reaction WO(Cp)* → WO* + (Cp)* on W(110)
functional: harmonic transition-state theory on optB88-vdW//rev-vdW-DF2
remark: the same calculation in rev-vdW-DF2 missed its lab check on barriers
base-10 logarithm of the forward reaction rate constant in s⁻¹ at 200 °C: 2.3
base-10 logarithm of the forward reaction rate constant in s⁻¹ at 300 °C: 4.0
base-10 logarithm of the forward reaction rate constant in s⁻¹ at 400 °C: 5.2
log10 of the reverse reaction rate per site in s⁻¹ at unit coverages and 300 °C: 8.4

surface step CH3C(CH2)CHC(CH3)CH2O* + O* → CH3C(CH)CHC(CH3)CH2O* + OH* on the (0001) face of ruthenium
functional: harmonic transition-state theory on optB88-vdW//rev-vdW-DF2
remark: the same calculation in rev-vdW-DF2 missed its lab check on barriers
200 °C forward rate constant per site at unit coverages, log10(k/s⁻¹): -0.9
300 °C forward rate constant per site at unit coverages, log10(k/s⁻¹): 1.7
400 °C forward rate constant per site at unit coverages, log10(k/s⁻¹): 3.5
log10 of the reverse reaction rate per site in s⁻¹ at unit coverages and 300 °C: 3.1

dissociation of adsorbed OSiO into adsorbed SiO and O on the Co/Si-terminated CoSi(100) surface
functional: harmonic transition-state theory on rev-vdW-DF2
remark: this method missed its lab check on barriers
base-10 logarithm of the forward reaction rate constant in s⁻¹ at 200 °C: 3.6
base-10 logarithm of the forward reaction rate constant in s⁻¹ at 300 °C: 5.3
base-10 logarithm of the forward reaction rate constant in s⁻¹ at 400 °C: 6.4
log10 of the reverse reaction rate per site in s⁻¹ at unit coverages and 300 °C: 10.0

the reaction Al(N(CH3)2)2(Cp)* → Al(N(CH3)2)2* + (Cp)* on Al/Co-terminated CoAl(110)
functional: harmonic transition-state theory on r²SCAN+rVV10//rev-vdW-DF2
remark: the same calculation in rev-vdW-DF2 missed its lab check on barriers; the program warned about an electronic state; the energy of spin polarization is rev-vdW-DF2's; the slab's lower magnetic state isn't used
base-10 logarithm of the forward reaction rate constant in s⁻¹ at 200 °C: 7.8
base-10 logarithm of the forward reaction rate constant in s⁻¹ at 300 °C: 8.8
base-10 logarithm of the forward reaction rate constant in s⁻¹ at 400 °C: 9.6

the reaction SiCl2* → SiCl* + Cl* on Mo(111)
functional: harmonic transition-state theory on RPBE//rev-vdW-DF2
remark: further bonds break past the saddle
base-10 logarithm of the forward reaction rate constant in s⁻¹ at 200 °C: 12.0
base-10 logarithm of the forward reaction rate constant in s⁻¹ at 300 °C: 12.1
base-10 logarithm of the forward reaction rate constant in s⁻¹ at 400 °C: 12.2
log10 of the reverse reaction rate per site in s⁻¹ at unit coverages and 300 °C: -0.1
log10 γ at 300 °C, γ = reaction probability per gas-surface collision: 0.0

Al(CH3)(ads) → Al(ads) + CH3(ads) on Rh(111)
functional: harmonic transition-state theory on optB88-vdW//rev-vdW-DF2
remark: the same calculation in rev-vdW-DF2 missed its lab check on barriers
base-10 logarithm of the forward reaction rate constant in s⁻¹ at 200 °C: 1.1
base-10 logarithm of the forward reaction rate constant in s⁻¹ at 300 °C: 3.0
base-10 logarithm of the forward reaction rate constant in s⁻¹ at 400 °C: 4.3
log10 of the reverse reaction rate per site in s⁻¹ at unit coverages and 300 °C: 9.9

chlorine loss from adsorbed MoCl3 (MoCl3* → MoCl2* + Cl*) on the Mo/Si-terminated (110) slab of tetragonal MoSi2
functional: harmonic transition-state theory on rev-vdW-DF2
remark: this method missed its lab check on barriers; no saddle, and the path may rise further
base-10 logarithm of the forward reaction rate constant in s⁻¹ at 200 °C: 11.7
base-10 logarithm of the forward reaction rate constant in s⁻¹ at 300 °C: 11.8
base-10 logarithm of the forward reaction rate constant in s⁻¹ at 400 °C: 11.9
log10 of the reverse reaction rate per site in s⁻¹ at unit coverages and 300 °C: 11.4

CH3C(C)C(CH2)CH2* → CH2CCH2* + CH3CC* on Al-terminated RuAl(100)
functional: harmonic transition-state theory on optB88-vdW//rev-vdW-DF2
remark: the same calculation in rev-vdW-DF2 missed its lab check on barriers
base-10 logarithm of the forward reaction rate constant in s⁻¹ at 200 °C: -2.3
base-10 logarithm of the forward reaction rate constant in s⁻¹ at 300 °C: 0.5
base-10 logarithm of the forward reaction rate constant in s⁻¹ at 400 °C: 2.5
log10 of the reverse reaction rate per site in s⁻¹ at unit coverages and 300 °C: 2.6